We ran PBEsol ΔSCF on r2SCAN+rVV10 geometries on a C atom (bonded to H, 2 C and Hf) of intact adsorbed HfCp(NMe2)3 on hydroxylated monoclinic HfO2(001), with 7.6 bridging OH per nm² (coverage 0.95 per nm²) (remark: its lab check passed, but had no case like this; partly dissociated, with a bond stretched by over 18%; at best metastable, as a reacted form is lower) and found that its C 1s core ionization energy (relative to the vacuum level of the surface with no adsorbate, calibrated using one experimental peak) is 288.70 eV.